Calculated properties

| Crystal | System | Method | Remark | Mean cation Bader charge in cation plane 1 [e] | Mean cation Bader charge in cation plane 2 [e] | Mean cation Bader charge in cation plane 3 [e] | Mean cation Bader charge in cation plane 4 [e] | Mean cation Bader charge in cation plane 5 [e] | Mean cation Bader charge in cation plane 6 [e] |
|---|---|---|---|---|---|---|---|---|---|
| zero-bias junction of FE Hf₀.₅Zr₀.₅O₂(001) (Pca2_1) with Ti-terminated TiN(111) on both sides | 8 cation planes thick, ordered alloy, rock-salt TiN strained to fit the film, single domain, polarization counted from cubic fluorite, with Si in place of all the outermost cations at its top interface, polarized toward the top interface, planes counted from the interface that the polarization points away from | r2SCAN+rVV10 | not checked against measurements; an interface reacted | 2.19 | 2.67 | 2.67 | 2.67 | 2.67 | 2.67 |
| orthorhombic (Pca2_1) Hf₀.₅Zr₀.₅O₂(001) ferroelectric capacitor with Ti(0001) electrodes at zero bias | 8 cation planes thick, ordered alloy, hcp Ti strained to fit the film, abrupt single-domain model, polarization counted from cubic fluorite, polarized from bottom to top, with one O moved from the film's outermost layer into the electrode at the bottom interface, one per 79 Å², neutral cell, planes counted from the interface that the polarization points away from | r2SCAN+rVV10 | not checked against measurements; the film became distorted at an interface | 2.04 | 2.59 | 2.67 | 2.67 | 2.67 | 2.63 |
| hexagonal wurtzite Al₀.₆₇Sc₀.₃₃N(0001) slab between the Ti-terminated (111) surfaces of two TiN electrodes shorted together | 8 cation planes thick, ordered alloy with zigzag chains of the rarer cation, rock-salt TiN strained to fit the film, abrupt single-domain model, polarized from bottom to top, with one N vacancy in the layer of cation plane 4 from the bottom, one per 55 Å², neutral cell, planes counted from the interface that the polarization points away from | r2SCAN+rVV10 | not checked against measurements; the electrode is strained by up to 5.6% | 2.14 | 2.22 | 2.22 | 1.98 | 2.22 | 2.22 |
| a shorted capacitor of polar (Pca21) Hf0.5Zr0.5O2 (111) between Rh(111) electrodes | 6 cation planes thick, ordered alloy, fcc Rh strained to fit the film, abrupt single-domain model, polarization counted from cubic fluorite, with 1/2 O removed and 1/2 F added for each outermost cation at its top interface, polarized away from the top interface, planes counted from the interface that the polarization points away from | r2SCAN+rVV10 | not checked against measurements | 2.58 | 2.67 | 2.67 | 2.67 | 2.67 | 2.53 |
| shorted capacitor of tetragonal (P4mm) BaTiO₃ (001) on SrO-ended SrRuO₃(001) and under Ir(001) | 17 cation layers ending in TiO₂, cubic perovskite SrRuO₃ and fcc Ir coherently strained to the film, ideal abrupt interfaces, single-domain, P ↓, layers numbered downward from the top | r2SCAN+rVV10 | not checked against measurements | 2.13 | 1.57 | 2.29 | 1.56 | 2.29 | 1.56 |
| shorted capacitor of tetragonal (P4mm) BaTiO3 (001) between Ru(0001) electrodes | 11 cation planes thick, ending in BaO, hcp Ru strained to fit the film, single domain, planes counted from the interface that the polarization points away from | r2SCAN+rVV10 | not checked against measurements; an interface reacted | 1.51 | 2.24 | 1.56 | 2.28 | 1.56 | 2.28 |
| zero-bias junction of FE Hf₀.₅Zr₀.₅O₂(001) (Pca2_1) with Ta-terminated TaN(111) on both sides | 8 cation planes thick, ordered alloy, rock-salt TaN strained to fit the film, abrupt single-domain model, polarization counted from cubic fluorite, with 1/2 O removed for each outermost cation at its top interface, polarized toward the top interface, planes counted from the interface that the polarization points away from | r2SCAN+rVV10 | not checked against measurements; an electrode reconstructed | 2.28 | 2.66 | 2.67 | 2.67 | 2.67 | 2.67 |
| tetragonal P4mm PbZr₀.₅Ti₀.₅O₃(001) ferroelectric capacitor with V(001) electrodes under short-circuit boundary conditions | 17 cation planes thick, ending in (Zr,Ti)O2, ordered alloy, bcc V strained to fit the film, abrupt single-domain model, planes counted from the interface that the polarization points away from | r2SCAN+rVV10 | not checked against measurements; the electrode is strained by up to 5.3% | 2.31 | 1.40 | 2.45 | 1.40 | 2.46 | 1.40 |